{"formula": "Mg_3 on single-layer MoTe₂", "case": "non-reacted adsorption configuration", "xc": "rev-vdW-DF2", "remark": "the same calculation in r2SCAN+rVV10 missed its lab check; the program warned about an electronic state", "energy change on going from the flat-lying to the heaped or upright form [eV]": 0.90}
{"formula": "amorphous indium gallium zinc oxide with an atomic ratio of In:Ga:Zn = 1:3:6", "case": "Zn atom (bonded to 4 O at 1.90 to 2.00 Å), sample 8, generated by quenching, no defect introduced", "xc": "HSE06 on r2SCAN geometries", "remark": "such values missed their lab check; a learned potential made the glass", "⁶⁷Zn NMR quadrupolar coupling parameter C_Q [MHz]": -16.0}
{"formula": "amorphous Ga-Zn oxide (Ga:Zn = 2:1)", "case": "O atom (bonded to 2 Ga and 1 Zn; 3.76 Å from the defect) at interstitial H (charge +1; as a hydroxyl; nearest metals Ga at 2.5 Å, Ga at 2.6 Å, Ga at 2.7 Å, Zn at 2.9 Å and Ga at 2.9 Å)", "xc": "LAK on r2SCAN geometries", "remark": "such values missed their lab check; a learned potential made the glass; includes a lasting rearrangement of the glass", "NQCC C_Q for ¹⁷O [MHz]": 4.82}
{"formula": "aqueous cleavage of the Si-O bond of SiF-O at a corner of the cube Si8O12, whose other corners bear H (a cluster model of SiO2) by HF", "case": "associative pathway, 3 additional explicit waters, etchant concentration 1 mol/L", "xc": "ωB97M-V/SMD//B3LYP-D4", "remark": "this method missed its lab check", "Gibbs free energy of the product complex relative to the separated reactants at 25 °C [kJ/mol]": 25.7}
{"formula": "dissociation of adsorbed Al(CH₃CH(CH₂)CH₃)3Cl into adsorbed Al(CH₃CH(CH₂)CH₃)3 and adsorbed Cl on Al/Cu-terminated η2-CuAl(001), indexed with b < c < a", "xc": "optB88-vdW//rev-vdW-DF2", "remark": "this method puts whole depositions too far uphill; a pose with a barely broken bond is lower", "surface reaction energy ΔE, each adsorbate in its own cell [eV]": -0.06}
{"formula": "a-InGaZnO₄ model prepared by cooling at 3 K/ps", "case": "In atom (bonded to 6 O; 3.91 Å from the defect) at an O vacancy holding one H (charge +1; as H on metal; the missing O was bonded to 1 In, 1 Ga and 1 Zn; nearest metals Zn at 1.8 Å, In at 2.0 Å, Ga at 2.5 Å, Ga at 3.3 Å and In at 3.7 Å)", "xc": "LAK on r2SCAN geometries", "remark": "such values missed their lab check, which had only other elements; a learned potential made the glass; the sign means little, as η is near 1", "¹¹⁵In quadrupole coupling C_Q (eQV_zz/h) [MHz]": 80}
{"formula": "ZrO₂:(Sr,Ta) in the polar Pca2₁ phase, on 6.25% and 12.5% of cation sites respectively", "case": "no applied stress, one SQS realization with cell contents Zr₂₆Ta₄Sr₂O₆₄", "xc": "LDA", "remark": "not checked against measurements", "average high-frequency dielectric constant ε_∞": 5.51}
{"formula": "one Ir adatom at the A step of Au(111), the step with a square microfacet", "xc": "transition-state theory on PBEsol with r2SCAN+rVV10's prefactor", "remark": "the same calculation in r2SCAN+rVV10 missed its lab check on barriers; the adatom is metastable, as it's lower once it enters or rearranges the surface", "k_hop,down per path (T = 25 °C) [s⁻¹]": 0.0012, "k_hop,down per path (T = 100 °C) [s⁻¹]": 1.5, "k_hop,down per path (T = 250 °C) [s⁻¹]": 4900, "k_hop,down per path (T = 400 °C) [s⁻¹]": 440000}
{"formula": "heavily zinc-doped SiGe (F-43m, 1.5×10²¹ dopant atoms/cm³ on 6.25% of the silicon sites)", "case": "long-range-ordered alloy, regularly spaced neutral dopants, constrained to the pristine r2SCAN cell, no SO coupling", "xc": "HSE06 on r2SCAN geometries", "remark": "not checked against measurements", "Fermi level position below the VBM in a rigid-band model of the undoped host with the same number of holes [eV]": 0.672, "density of states at the Fermi energy for a rigid-band model of the pristine host with equal hole density [per eV per cm³]": 7.6e+21}
{"formula": "interstitial H near the interface of SiO2 on Si0.5Ge0.5(001) strained to Si", "case": "0.4 Å into the amorphous SiO2 from interface 2, bonded to 1 Si at charge +1, bonded to 1 Si at charge -1", "xc": "HISS", "remark": "one site in one model; shallow levels aren't counted; includes a wider rearrangement of the stack; its rebonding leaves an atom further out short of a bond; its depth differs with its charge", "thermodynamically stable charge state for E_F at the Si₀.₅Ge₀.₅ valence band maximum [e]": 1, "equilibrium charge state with E_F at the conduction band edge of Si₀.₅Ge₀.₅ [e]": -1}
{"formula": "monoclinic HfO₂(-111) fluorinated to 18.3 F atoms/nm²", "case": "surface F atom (bonded to Hf, and to Ti of the adsorbate; level with the adsorbate-free surface's top heavy atom; one of 2 alike) beside intact adsorbed TiCl4, coverage 0.76 × 10¹⁴ cm⁻²", "xc": "r2SCAN ΔSCF on r2SCAN+rVV10 geometries", "remark": "its lab check passed, but had no case like this; the surface is metastable, as it has a lower form; partly dissociated, with a bond stretched by over 18%; a bond of the surface opens", "F 1s binding energy (referenced to the vacuum level of the adsorbate-free surface, calibrated to one measured line) [eV]": 692.01}
{"formula": "amorphous SiO2 with 4.1 OH per nm²", "case": "etch step (*O)SiF3 + HF(g) + iPrOH(g) → *OH + CH3(CH(CH3)(OH))(g) + SiF4(g) (HF breaking the last Si-O back bond, with iPrOH as the proton's relay; once the site has reacted with 2 HF), at the Si that starts bonded to F at 1.56, F at 1.57, F at 1.57 and O at 1.60 Å, whose 1.60 Å bond breaks, 1.45 nm² cell", "xc": "r2SCAN+rVV10", "remark": "this method missed its lab check on barriers; one patch of a glass that a learned potential made; one site of one small amorphous model; the products lie above the transition state; the saddle covers only part of the step; the surface is metastable, as it has a lower form", "barrier height ΔE‡ above the adsorbed pre-reaction complex [eV]": 0.30, "transition-state energy minus the sum of the isolated reactant energies [eV]": -1.13, "ΔE_overall (maximum of later-state minus earlier-state energy, incl. desorption) [eV]": 1.23}